DFT results

Q: What does CCSD(T)//ωB97X-D3(BJ) give for gaseous AlMe(NEtMe) (name: (ethylmethylamido)(methyl)aluminium) (remark: not checked against measurements)?
A: The VIE is 7.08 eV, the adiabatic ionisation energy is 5.93 eV, the vertical electron affinity (VEA) is 0.74 eV, the adiabatic EA is 1.08 eV and the VDE of the anion is 1.32 eV.

Task: estimate the ωB97M-V/SMD//B3LYP-D4 with no outer waters result for the aqueous conversion of [Hg(NH3)2(H2O)3]²⁺ (trigonal bipyramidal, singlet) to [Hg(NH3)2(H2O)]²⁺ (T-shaped, singlet) (balanced by liquid water) (remark: not checked against measurements).
Answer: change in standard Gibbs free energy at 25 °C -7.0 kJ mol⁻¹

Task: estimate the RPBE//rev-vdW-DF2 result for Si3H8* dissociation to SiH3SiHSiH3* + H* over Cl-precovered (10.3 nm⁻²), Si-terminated C54-TiSi2(111) (1.36 nm² cell) (remark: the surface itself rearranges; the layer rearranges into a lower form than its reference; an adsorbed state may be short-lived; it may split as it lands; the layer has a lower arrangement that the search missed; counts from the reactant's rearranged layer; the top may be too high, as its layer is in a higher form than the reactant's; may include a further rebuilding of the surface; the reactant is unbound in this method, so this means little).
Answer: activation energy from the adsorbed reactant 2.97 eV

Q: What does r2SCAN-D4//ωB97X-D3(BJ) give for the gas-phase dissociative electron attachment e⁻ + Ta(NEt2)3 → Ta(NEt2)2⁻ + NEt2 (remark: not checked against measurements; a ground state's spin is unsure)?
A: The Eth (thermochemical, 0 K) is 3.36 eV.